DFT results

Q: What does DFT (r2SCAN) give for a S-for-As substitution in zincblende InAs (F$\bar{4}$3m) (net charge +1 e) (remark: the host's gap nearly or wholly closes in this functional)?
A: The force constant k of the S–In stretch (4 nearest In atoms) is 2.1 eV/Å².

Q: What does ωB97M-V//r2SCAN+rVV10 give for the reaction [C5H7O2]* + RuCp2 → C5H5* + [C5H7O2]Ru(C5H5) (RuCp2 = bis(cyclopentadienyl)ruthenium) at a full inhibitor layer of acetylacetone (enol) (bound by Hacac + NH2* → C5H7O2* + NH3; 3.4 per nm²) on amorphous Si3N4 with 4.3 NH2 and 4.3 NH per nm² (1.16 nm² cell) (remark: not checked against measurements; from a constrained structure, not a true saddle; its edge-sharing tetrahedra may be unusually reactive; one patch of a glass that a learned potential made; the slab has a lower form)?
A: The transition-state level, with the zero of energy at the separated reactants is 6.68 eV and the transition-state energy relative to the adsorbed state is 7.40 eV.

Task: estimate the rev-vdW-DF2//r2SCAN+rVV10 result for the reaction [C2H3O2]* + MoCl5 → Cl* + [C2H3O2]MoCl4* at a full inhibitor layer of acetic acid (bound by AcOH → C2H3O2* + ½ H2; 7.2 per nm²), less one molecule per cell, on Pt (111), bare (1.67 nm² periodic slab model) (remark: not checked against measurements; the adsorbed precursor is ionized, so this holds only at about one per cell).
Answer: transition-state energy relative to the adsorbed state 0.95 eV

Q: What does a collision-limit estimate on CCSD(T)//PBE0-D3(BJ) give for the gas-phase reaction AlCl3(AsH3) → AlCl3 + AsH3 (remark: not checked against measurements)?
A: The log10 of the upper limit to the high-pressure-limit rate constant (s⁻¹) at 200 °C is 10.7, the log10 of the upper limit to the high-pressure-limit rate constant (s⁻¹) at 300 °C is 11.8 and the log10 of the upper limit to the high-pressure-limit rate constant (s⁻¹) at 400 °C is 12.6.

Task: estimate the ωB97M-V/SMD//B3LYP-D4 result for the aqueous cleavage of the Ge-Si bond of Ge(OSiH3)2(SiH3)-SiH3 (a cluster model of SiGe under its native oxide) by water (3 additional explicit water molecules, pure water, direct pathway without an adduct) (remark: this method missed its lab check; the change with temperature is unreliable; ωB97M-V's barriers for Ge and SiGe are far above those from measured etch rates).
Answer: Gibbs energy of activation at 80 °C taken as the largest increase from the reactants or any preceding minimum 167.8 kJ/mol, decadic logarithm of the Eyring–Polanyi rate per bond in s⁻¹ at 80 °C in neat water -12.0, Gibbs energy of activation at 160 °C taken as the largest increase from the reactants or any preceding minimum 182.4 kJ/mol and decadic logarithm of the Eyring–Polanyi rate per bond in s⁻¹ at 160 °C in neat water -9.0

Q: What does LDA on rescaled PBEsol geometries give for the step along [011] on the (100) surface of TiN (Fm-3m) (unreconstructed, one layer high, from the vicinal (7 -1 1) surface with terraces 10.4 Å wide, second lowest-energy edge termination in PBEsol at midway chemical potentials, whose least coordinated atom is Ti with 3 neighbours, with 0.5 fewer N atoms per period than the crystal and its terraces would have) (remark: such dipoles came out smaller than the few measured ones)?
A: The step dipole moment per repeat unit (positive when it reduces the work function) is -0.132 D.

Q: What does r2SCAN+rVV10 give for Pca2₁ Hf$_{0.5}$Zr$_{0.5}$O$_{2}$ with 6.25% Sc on cation sites, compensated by vacancies on 1.56% of O sites (biaxially strained (-3%) (111) film, single Hf$_{15}$Zr$_{15}$Sc$_{2}$O$_{63}$ SQS, coherent polarization reversal by exchange of the polar and nonpolar spacer layers)?
A: The volume per cation site at the transition state is 32.76 Å^3 and the calculated electronic band gap (at the transition state) is 4.15 eV.

Q: What does DFT (LDA) give for monoclinic (P21/c) Hf0.5Zr0.5O2 with Y on 3.12% of the cation sites, Sc on 3.12% of the cation sites and compensating vacancies on 1.56% of the O sites (stress-free, one quasi-random Hf15Zr15YScO63 cell) (remark: not checked against measurements)?
A: The mean high-frequency relative permittivity is 5.07.